compound & space group & method & electronic density of states near the Fermi level (within about 0.2 eV) [states/eV per atom] & ⟨v$_{F}$⟩ [10⁵ m/s] & spin polarization near E$_{F}$ [%] & maximum local spin moment [μ_B] & expt. \\
\hline
MnSb & P6$_{3}$/mmc, #194 & vdW-DF2 & 0.729 & 3.791 & -26.65 & 3.186 & ordered moment = 3.3 μB (powder, for Mn, 293 K, form factor extrapolated to H = 0, neutron diffraction) \\